Simulation summary

According to PET-MAD-S 1.6 (machine-learned potential), BeAg2GeS4 [I-42m] (on the lattice of BeAg2SnS4) has a bulk modulus K of 50 GPa.
At the MACE-MPA-0 (machine-learned potential) level, Pb₂MgSbBi [Cmc2₁] shows a bulk modulus K of 30 GPa.
According to DFT-PBEsol, LiAgPb2S3 [Cm] has a bulk modulus K of 31 GPa.
At the r2SCAN+D3(BJ) level, Nb₅TaC₃Te₆ [Cm] shows a bulk modulus K of 60 GPa.
At the DFT-PBEsol level, SiGe [P4̄m2] shows a bulk modulus K of 82 GPa.
At the DFT-PBEsol level, Ac₂CdO₄ [I4/mmm] (on the lattice of MgAc2O4) shows a bulk modulus K of 222 GPa.
According to PET-OMat-S (machine-learned potential), Fe2Ni2OsIr7 [Cmm2] has a bulk modulus K of 261 GPa.
At the DFT-PBEsol level, ScIrCoB2 [I-4m2] shows a bulk modulus K of 220 GPa.
According to PET-OMat-S (machine-learned potential), Ag4SnTe4 [I-42m] has a bulk modulus K of 32 GPa.
According to DFT (r2SCAN), RuLaSi₂ [Cmcm] has a bulk modulus K of 117 GPa.
At the PET-OMat-S (machine-learned potential) level, CoMn₄Nb [F4̄3m] shows a bulk modulus K of 219 GPa.
According to DFT-PBEsol, FeIrMnGa [F-43m] has a bulk modulus K of 197 GPa.